Calculated properties

rhombohedral InAgSe2 (No. 166) | LDA | density of states within about 0.4 eV of the Fermi level 0.368 states/eV per atom
Ba3MgO (Pm-3m) | HISS | density of states within about 0.4 eV of the Fermi level 0.734 states/eV per atom
rhombohedral GaZnRu2Sc4 (No. 166), Ag incorporated on the Zn sublattice, 1 in 4 | SG4 | density of states within about 0.4 eV of the Fermi level 0.576 states/eV per atom
tetragonal Pd3YMg2 (No. 123), neutral Y vacancy, 24-atom cell | PBEsol | density of states within about 0.4 eV of the Fermi level 0.409 states/eV per atom
tetragonal PtRhMo (No. 107), neutral Pt vacancy, 27-atom cell | HSE06 | density of states within about 0.4 eV of the Fermi level 0.631 states/eV per atom
rhombohedral In3Se4 (No. 166), Pd incorporated on the In sublattice (3-fold site), 1 in 12 | rVV10 | density of states within about 0.4 eV of the Fermi level 0.246 states/eV per atom
trigonal Pt2Ta2ZrSe10 (No. 156), Sb incorporated on the Pt sublattice (site 2 of 2), 1 in 6 | HSE06+D3(BJ) | density of states within about 0.4 eV of the Fermi level 0.284 states/eV per atom
η2-CuAl (No. 12) | r2SCAN | density of states within about 0.4 eV of the Fermi level 0.198 states/eV per atom
triclinic Ge2SbS3 (No. 2), Se incorporated on the Sb sublattice, 1 in 6 | LDA | density of states within about 0.4 eV of the Fermi level 0.191 states/eV per atom
monoclinic Ta2BaNaO6 (No. 12), S incorporated on the O sublattice (site 2 of 2), 1 in 18 | HSE12s | density of states within about 0.4 eV of the Fermi level 0.157 states/eV per atom
hexagonal Co5Ca (No. 191) | BEEF-vdW | density of states within about 0.4 eV of the Fermi level 1.405 states/eV per atom | spin polarisation near the Fermi level -79.25 % | largest spin moment on one atom 1.711 μB
tetragonal Cu3Pt12W (No. 123) | r2SCAN | density of states within about 0.4 eV of the Fermi level 0.781 states/eV per atom
trigonal Sn3TiS6Te2 (No. 156) | rVV10 | density of states within about 0.4 eV of the Fermi level 0.331 states/eV per atom
tetragonal Al2W2MoTa3 (No. 107) | HSE06 | density of states within about 0.4 eV of the Fermi level 0.452 states/eV per atom | shear modulus (Hill average) 88.04 GPa | Young's modulus (Hill average) 232.9 GPa | highest zone-centre vibration of the computed cell 320.4 cm⁻¹ | energy of mixing from Ta2WAl and Mo2WAl in the P4/mmm structure 17.20 meV/atom | Poisson's ratio (Hill average) 0.323
MoSi2-type PdTi2, Nb incorporated on the Ti sublattice, 1 in 18 | PBEsol | density of states within about 0.4 eV of the Fermi level 0.799 states/eV per atom
tetragonal In4GeS3 (No. 139) | HSE06 (remark: doubtful) | density of states within about 0.4 eV of the Fermi level 0.223 states/eV per atom